Computed values

alpha-quartz SiO2 (space group P3_221), complex formed by N at the O position and interstitial Na, minimum-energy configuration at every charge state
functional: HSE06
remark: not checked against measurements
minimum principal component of the elastic dipole tensor for q = 0 (positive = expansive): 0.6 eV
P_2 (q = 0), elastic dipole tensor eigenvalue with P_1 ≤ P_2 ≤ P_3 (positive for expansion): 2.6 eV
elastic dipole tensor, max. principal value (q = 0, > 0 for expansion): 9.5 eV

a-HfO2 functionalized with OH at 6.7 groups/nm², N atom (bonded to 2 H and C, and to Hf of the surface) of intact adsorbed MeNH2, surface coverage 0.84 nm⁻²
functional: r2SCAN on r2SCAN+rVV10 geometries
remark: one small patch, and a learned potential made the glass
atoms-in-molecules (AIM) charge on N in the ground state: -1.18 e
Q_Bader of N (final state, incl. core-hole charge): -1.25 e
increase in the adsorbate's Bader electron population with the core hole (an overestimate of the charge transfer): 0.16